DFT results

initially bare Al(111), then modified (added Cl: 1.2 per nm²), recoil ejection of Cl from the surface, kick along the outward normal to the Cl atom, which has 1 Cl-Al bond to the surface and is outermost, 0.83 nm² cell at 0 K, one trajectory after a recoil of 4.799 eV; r²SCAN molecular dynamics (remark: the fragment may still share charge with the slab where its flight was stopped); chlorine height increase Δh at 104.15 fs 3.54 angstrom